Computed values

orthorhombic KNbO3, [001], [100] shear strain component = +4.5% | DFT (r2SCAN) (remark: doubtful: the cells may differ in a second way, such as a distortion that only some of them made, so their differences needn't come from the stated change) | average electron effective mass 0.60 mₑ
Rb2PbCl4 (space group C2/m) | DFT (r2SCAN) (remark: doubtful) | average electron effective mass 0.81 mₑ
SrPbO3 (space group R-3c, rhombohedral) | MS-B86bl | average electron effective mass 0.52 mₑ
Sn2ZrPbO6 (space group P4mm, tetragonal), at 7.5 GPa | DFT (r2SCAN) | average electron effective mass 0.33 mₑ
BeBr2 (space group Ibam) | DFT (r2SCAN) | average electron effective mass 0.55 mₑ
Ga2AlB2As5 (space group Cm), +1% biaxial strain in the (010) plane, other dimensions held | DFT (r2SCAN) (remark: doubtful: the k-points may have missed a band edge, or a crossing of bands) | average electron effective mass 0.35 mₑ
Cu3AgCd2Si2S4Te4 (space group C2, monoclinic) | DFT-PBEsol (remark: doubtful: the gap is so narrow that the bands may be inverted) | average electron effective mass 0.13 mₑ
C10H8Cl2F2N2Pt (space group P-1, triclinic) | HISS | average electron effective mass 2.77 mₑ